Simulation summary

DFT (r2SCAN) predicts that Nb10PtAu in P-1 has a speed of sound (shear waves, polycrystal) of 2.320 km s⁻¹ and a Debye temperature derived from elastic moduli of 298.7 K.
SevenNet-l3i5 (machine-learned potential) gives Pd₂TeSe₆ in P3̄1m, no. 162 an atomic volume of 22.2 Å3/atom.